crystal & symmetry & functional & result \\
\hline
monoclinic Na$_{2}$HAsO$_{4}$ & P2$_{1}$ & r2SCAN & hole mass (along b) 4.3 m_e; hole mass (at 2° from a) 9.6 m_e; hole mass (at 2° from the normal to the ab plane) 29 m_e \\
triclinic Cu$_{2}$Fe$_{5}$P$_{6}$O$_{24}$ & P$\bar{1}$ & r2SCAN+U & hole mass (along b) 30 m_e \\
monoclinic Fe$_{2}$NaRb$_{3}$Cl$_{8}$ & C2/m & r2SCAN+U+rVV10 & hole mass (along b) 10 m_e \\
orthorhombic NaK$_{3}$S$_{2}$ & Ibam & r2SCAN+rVV10 & hole mass (along c) 6.5 m_e; hole mass (along a) 9.6 m_e; hole mass (along b) 42 m_e \\
trigonal CaEuO$_{2}$H$_{2}$Br$_{2}$ & P3m1 & r2SCAN & hole mass (in the ab plane) 13 m_e \\
Pb4(CO3)Cl6·H2O & P21/m & r2SCAN+rVV10 & hole mass (along b) 1.4 m_e; hole mass (at 4° from a) 2.1 m_e; hole mass (at 4° from the normal to the ab plane) 7.9 m_e \\
monoclinic RhZnCa$_{2}$O$_{6}$ & C2/m & r2SCAN & hole mass (at 12° from the normal to the bc plane) 2.2 m_e; hole mass (along b) 2.3 m_e; hole mass (at 12° from c) 3.7 m_e \\
triclinic C$_{15}$H$_{23}$NO$_{5}$ & P1 & r2SCAN+rVV10 & hole mass (along a) 0.99 m_e; hole mass (at 7° from the normal to the ab plane) 34 m_e \\
K2PmSmTe4 & P2/m, no. 10 & r2SCAN+rVV10 & hole mass (along b) 0.38 m_e; hole mass (along a) 0.38 m_e; hole mass (normal to the ab plane) 2.0 m_e \\
orthorhombic Ba$_{5}$Si$_{2}$N$_{6}$ & P2$_{1}$2$_{1}$2$_{1}$ & r2SCAN & hole mass (along c) 4.9 m_e; hole mass (along b) 5.2 m_e; hole mass (along a) 7.0 m_e \\
TiF4 & C2/c & r2SCAN+rVV10 & hole mass (at 6° from a) 5.1 m_e; hole mass (along b) 6.5 m_e; hole mass (at 6° from the normal to the ab plane) 28 m_e \\
orthorhombic Sn$_{2}$Pd$_{2}$NbY & Pmn2$_{1}$ & r2SCAN & hole mass (along b) 0.70 m_e; hole mass (along c) 0.93 m_e; hole mass (along a) 1.3 m_e \\
rhombohedral HoRbTe$_{2}$ & R$\bar{3}$m & r2SCAN+rVV10 & hole mass (in the ab plane) 0.37 m_e; hole mass (along c) 2.6 m_e \\
Li2MnHfO4 & I-4m2 & r2SCAN+U & hole mass (in the ab plane) 11 m_e; hole mass (along c) 37 m_e \\
triclinic C$_{24}$H$_{32}$N$_{10}$NiO$_{10}$ & P$\bar{1}$ & r2SCAN+rVV10 & hole mass (at 5° from [1−10]) 8.5 m_e; hole mass (at 8° from [110]) 15 m_e \\
Fr2NiCl5 & P4/mmm & r2SCAN+U+rVV10 & hole mass (in the ab plane) 3.1 m_e; hole mass (along c) 3.3 m_e \\
orthorhombic iron(II) selenate (FeSeO$_{4}$) & Pnma & r2SCAN+U & hole mass (along c) 18 m_e; hole mass (along b) 32 m_e; hole mass (along a) 49 m_e \\
monoclinic CuRbF$_{4}$ & P2$_{1}$/c & r2SCAN & hole mass (at 10° from a) 3.3 m_e; hole mass (along b) 3.8 m_e; hole mass (at 10° from the normal to the ab plane) 3.8 m_e \\
CaNpVO6 & C2/c & r2SCAN & hole mass (along a) 25 m_e \\
trigonal AlErTeO$_{6}$ & P$\bar{3}$1c & r2SCAN & hole mass (in the ab plane) 5.2 m_e; hole mass (along c) 2.4 m_e \\
clinokurchatovite (MgCaB$_{2}$O$_{5}$) & - & r2SCAN & hole mass (at 23° from the normal to the ab plane) 3.8 m_e; hole mass (along [10−1]) 5.6 m_e; hole mass (along b) 36 m_e \\
rhombohedral Tl$_{2}$KSbCl$_{6}$ & R3 & r2SCAN+rVV10 & hole mass (in the ab plane) 4.4 m_e; hole mass (along c) 9.7 m_e \\
trigonal Cs$_{3}$As$_{2}$F$_{9}$ & P$\bar{3}$m1 & r2SCAN & hole mass (in the ab plane) 0.79 m_e; hole mass (along c) 4.3 m_e \\
rhombohedral CrSc$_{3}$Na$_{4}$Te$_{8}$ & R$\bar{3}$m & r2SCAN+rVV10 & hole mass (in the ab plane) 0.30 m_e; hole mass (along c) 3.5 m_e \\
triclinic C$_{8}$H$_{15}$ClN$_{4}$O$_{3}$ & P$\bar{1}$ & r2SCAN+rVV10 & hole mass (at 17° from c) 4.2 m_e; hole mass (at 14° from a) 20 m_e \\
triclinic C$_{18}$H$_{16}$CdN$_{14}$O$_{2}$ & P$\bar{1}$ & r2SCAN+rVV10 & hole mass (at 11° from [110]) 3.4 m_e; hole mass (at 3° from c) 12 m_e \\
chalcopyrite AgGaSe2 & I-42d & r2SCAN+rVV10 & hole mass (in the ab plane) 0.84 m_e; hole mass (along c) 0.32 m_e \\
monoclinic NpAg$_{2}$Sr$_{2}$S$_{5}$ & C2/m & r2SCAN & hole mass (along b) 0.66 m_e; hole mass (at 10° from the normal to the ab plane) 3.1 m_e \\
triclinic FeMnTlCl$_{5}$ & P$\bar{1}$ & r2SCAN+U+rVV10 & hole mass (at 28° from the normal to the ac plane) 2.9 m_e; hole mass (at 6° from [11−1]) 3.9 m_e; hole mass (at 21° from the normal to the bc plane) 5.9 m_e \\
tetragonal IrPdBa$_{2}$O$_{6}$ & I4/m & r2SCAN & hole mass (in the ab plane) 1.7 m_e; hole mass (along c) 5.5 m_e \\
triclinic zinc phosphorus trisulfide (Zn$_{2}$P$_{2}$S$_{6}$) & P$\bar{1}$ & r2SCAN+rVV10 & hole mass (at 20° from [11−1]) 0.73 m_e; hole mass (at 21° from [111]) 1.0 m_e; hole mass (at 23° from a) 2.3 m_e \\
NaAc2TaS6 & R-3 & r2SCAN+rVV10 & hole mass (in the ab plane) 0.81 m_e; hole mass (along c) 0.33 m_e \\